In7P5As2 (space group Imm2, No. 44), 29% unlike-species pairs, Imm2 ordering; GFN1-xTB (tight binding) (remark: without LO-TO splitting); highest optical phonon frequency at Γ: 350 cm⁻¹
NiAgGa2 (space group Amm2, No. 38); DFT (PBE); DOS near EF (about ±0.2 eV): 0.423 states/eV per atom; average band velocity magnitude at EF: 6.927 10⁵ m/s